tetragonal HfTe$_4$ (P4/mcc) | optB86b-vdW | D$_{calc}$ 7.43 g/cc | energy relative to the most stable decomposition products 5 meV atom⁻¹ | density of states at the Fermi energy 0.26 per eV per atom
monoclinic magnesium pyrovanadate (Mg$_2$V$_2$O$_7$) (C2/c) | HSE06 | net magnetization 0.00 μ_B/atom
K2ZnO2 (Ibam) | HSE06 | theoretical band gap 3.62 eV
rhombohedral AlGeSe (R$\bar{3}$m) | r2SCAN | ΔE$_f$ -0.59 eV per atom